DFT results

| Crystal | Case | Theory | Remark | Result |
|---|---|---|---|---|
| SiCl3CH3* → SiCl2CH3* + Cl* on the Si-terminated tetragonal WSi2(112) surface | - | optB88-vdW//rev-vdW-DF2 | not checked against measurements | reaction energy for separately adsorbed reactants and products -1.34 eV |
| 4H-SiC(0001) with single-bilayer steps and hydrogen passivation everywhere but the reaction site | reaction PH2* → PH* + H* (decomposition of an adsorbed fragment; the group's H moves to a surface C atom that is two bonds from its site) at two neighbouring atoms of a step's edge (C-PH2 and bare C), 2.62 nm² cell | ωB97M-V//r2SCAN+rVV10 | not checked against measurements | reaction energy (ΔE_rxn) -1.13 eV |
| a-Ta2O5 slab with 4.7 surface OH per nm² | reaction O-H* + MoO2Cl2 → O-MoO2Cl* + HCl at a full inhibitor layer of bis(dimethylamino)dimethylsilane (bound by SiMe2(NMe2)2 + H* → SiC4H12N* + C2H7N; 3.1 per nm²), 1.27 nm² cell | optB88-vdW//r2SCAN+rVV10 | not checked against measurements; one patch of a glass that a learned potential made; the separated products may be too high; the slab has a lower form | energy of the separated products relative to the separated reactants 0.41 eV |
| step SiH4* + Br* → SiH3* + HBr* on Mo(110) with a preadsorbed Br coverage of 6.2 nm⁻² | 1.12 nm² cell | RPBE//rev-vdW-DF2 | not checked against measurements; an adsorbed state may be short-lived; it may split as it lands | reaction energy for separately adsorbed reactants and products 1.27 eV |